[HSE06//r2SCAN+rVV10] anatase-phase TiO2(001) slab, bare at the start, after O → 2 Cl replacement at 7.0 O sites per nm², reaction O(surface) + Cl2(g) → 2 Cl(surface) + 1/2 O2(g), 1.28 nm² cell (remark: not checked against measurements; a rebuilt layer, which a real surface needn't reach; the starting surface has a lower form): mean ΔE_rxn from zero up to this coverage = -0.12 eV
[HSE06//r2SCAN+rVV10] GaAs (110) surface, bare before adsorption, with 5.9 × 10¹⁴ H atoms/cm² adsorbed, reaction H(g) → H(surface), 1.35 nm² cell (remark: r2SCAN+rVV10 missed its lab check on metals): mean ΔE_rxn from zero up to this coverage = -2.39 eV
[HSE06//r2SCAN+rVV10] reconstructed SiO2 (α-cristobalite) (101) with NH2, after adsorbing 2.5 HF per nm², reaction HF(g) → HF(surface, split or whole), 1.63 nm² cell (remark: not checked against measurements; the surface is metastable, as it has a lower form): mean ΔE_rxn from zero up to this coverage = -1.13 eV, interval-averaged reaction energy (coverage from 1.2/nm² to the current coverage) = -1.18 eV
[RPBE//r2SCAN+rVV10] Br-covered Ir(100) at a coverage of 3.4 Br atoms/nm², starting from the clean surface, reaction Br(g) → Br(surface), 1.18 nm² cell (remark: r2SCAN+rVV10 missed its lab check): mean ΔE_rxn from zero up to this coverage = -2.60 eV
[r2SCAN+rVV10] GaN(0001), with NH2 on three in four of the top Ga atoms and NH3 on the rest, after replacing 1.0 NH2 per nm² by Cl, reaction NH2(surface) + HCl(g) → Cl(surface) + NH3(g), 1.05 nm² cell (remark: not checked against measurements; the polar slab has an unscreened field): mean ΔE_rxn from zero up to this coverage = -1.33 eV
[RPBE//r2SCAN+rVV10] 4H-SiC(0001), with one H on each top Si atom, after adsorbing 3.1 HCl per nm², reaction HCl(g) → HCl(surface, split or whole), 0.98 nm² cell (remark: r2SCAN+rVV10 missed its lab check on metals; a rebuilt layer, which a real surface needn't reach; on the hexagonally stacked one of this polytype's two terraces): mean ΔE_rxn from zero up to this coverage = -0.16 eV, interval-averaged reaction energy (coverage from 2.0/nm² to the current coverage) = -0.25 eV
[RPBE//r2SCAN+rVV10] N-covered CoSi2(111), Si-Co-Si trilayer terminated (16.4 N per nm², starting from the bare surface), reaction 1/2 N2(g) → N(surface), 1.10 nm² cell (remark: not checked against measurements; a rebuilt layer, which a real surface needn't reach; r2SCAN+rVV10's magnetism here may be an artefact): mean ΔE_rxn from zero up to this coverage = -0.75 eV, interval-averaged reaction energy (coverage from 12.8/nm² to the current coverage) = -0.64 eV
[RPBE//r2SCAN+rVV10] Si(111)-(2×2) adatom/rest-atom model + 2.0 HF/nm² (adsorbed on the bare surface), reaction HF(g) → HF(surface, split or whole), 1.53 nm² cell (remark: r2SCAN+rVV10 missed its lab check on metals; a rebuilt layer, which a real surface needn't reach): mean ΔE_rxn from zero up to this coverage = -2.72 eV, interval-averaged reaction energy (coverage from 0.7/nm² to the current coverage) = -2.77 eV
[RPBE//r2SCAN+rVV10] Ge(111) with one H on every top Ge atom after H→F exchange of 4.8 per nm², reaction H(surface) + 1/2 F2(g) → F(surface) + 1/2 H2(g), 1.25 nm² cell (remark: r2SCAN+rVV10 missed its lab check on metals): mean ΔE_rxn from zero up to this coverage = -2.95 eV
[RPBE//r2SCAN+rVV10] initially bare tetragonal SrTiO3(001), SrO-ended, after replacing 5.0 O per nm² by S, reaction O(surface) + H2S(g) → S(surface) + H2O(g), 1.21 nm² cell (remark: not checked against measurements): mean ΔE_rxn from zero up to this coverage = -0.59 eV, interval-averaged reaction energy (coverage from 2.5/nm² to the current coverage) = -0.15 eV
[RPBE//r2SCAN+rVV10] S-covered Rh(100) at a coverage of 0.9 S atoms/nm², starting from the clean surface, reaction 1/2 S2(g) → S(surface), 1.15 nm² cell (remark: r2SCAN+rVV10 missed its lab check): mean ΔE_rxn from zero up to this coverage = -3.10 eV
[r2SCAN+rVV10] ZrN (100) surface, bare before adsorption, with 2.4 × 10¹⁴ H atoms/cm² adsorbed, reaction H(g) → H(surface), 0.84 nm² cell (remark: not checked against measurements): mean ΔE_rxn from zero up to this coverage = -2.56 eV
[HSE06//r2SCAN+rVV10] initially bare In0.5Ga0.5As(110), after adsorbing 11.0 Cl per nm², reaction Cl(g) → Cl(surface), 1.46 nm² cell (remark: r2SCAN+rVV10 missed its lab check on metals; a rebuilt layer, which a real surface needn't reach; the alloy is an ordered stand-in): mean ΔE_rxn from zero up to this coverage = -2.77 eV
[rev-vdW-DF2//r2SCAN+rVV10] F-covered Au(100) at a coverage of 3.0 F atoms/nm², starting from the clean surface, reaction HF(g) → F(surface) + 1/2 H2(g), 1.34 nm² cell (remark: r2SCAN+rVV10 missed its lab check): mean ΔE_rxn from zero up to this coverage = 0.71 eV
[rev-vdW-DF2//r2SCAN+rVV10] diamond(100)-(2×1), with one H on each dimer atom, after replacing 11.9 H per nm² by Cl, reaction H(surface) + HCl(g) → Cl(surface) + H2(g), 1.01 nm² cell (remark: r2SCAN+rVV10 missed its lab check on metals): mean ΔE_rxn from zero up to this coverage = 1.40 eV, interval-averaged reaction energy (coverage from 7.9/nm² to the current coverage) = 2.88 eV
[r2SCAN+rVV10] initially bare Si0.5Ge0.5(100), with buckled dimers (p(2×2)), after adsorbing 4.9 Cl per nm², reaction Cl(g) → Cl(surface), 1.23 nm² cell (remark: this method missed its lab check on metals; one random arrangement of the alloy): mean ΔE_rxn from zero up to this coverage = -3.85 eV
[rev-vdW-DF2//r2SCAN+rVV10] initially bare Nb(110), after adsorbing 1.1 I per nm², reaction HI(g) → I(surface) + 1/2 H2(g), 0.92 nm² cell (remark: r2SCAN+rVV10 missed its lab check): mean ΔE_rxn from zero up to this coverage = -2.92 eV
[r2SCAN+rVV10] I-covered W(110) at a coverage of 10.6 I atoms/nm², starting from the clean surface, reaction HI(g) → I(surface) + 1/2 H2(g), 0.85 nm² cell (remark: this method missed its lab check; a rebuilt layer, which a real surface needn't reach): mean ΔE_rxn from zero up to this coverage = -1.41 eV
[HSE06//r2SCAN+rVV10] hydroxylated monoclinic HfO2(001), with 7.6 bridging OH per nm², after replacing 1.9 OH per nm² by Br, reaction OH(surface) + 1/2 Br2(g) → Br(surface) + 1/2 O2(g) + 1/2 H2(g), 1.05 nm² cell (remark: not checked against measurements): mean ΔE_rxn from zero up to this coverage = 1.96 eV